First-principles data

PBE0-D3(BJ) gives gaseous [Y(SMe)3]2 a shortest Y-S distance, centre to ligand of 2.534 Å, a longest Y-S bond length, centre to ligand of 2.769 Å, an intrinsic atomic orbital charge on the central Y of 0.94 e, a net atomic charge of the central yttrium atom by Bader partitioning of 1.97 e and an interatomic distance between the two central atoms of 3.187 Å.